Calculated properties

Compound, Symmetry, Functional, Elastic constant C44 [GPa], Hill-averaged Poisson ratio, Vickers hardness predicted by an empirical model [GPa], Longitudinal acoustic velocity (polycrystalline average) [km s⁻¹], Transverse wave speed c_T in a polycrystalline solid [km s⁻¹], Debye temperature Θ_D from the average sound velocity [K]
GaAl3P3Sb, P3m1, rev-vdW-DF2, 32.01, 0.265, 5.850, 6.054, 3.424, 398.9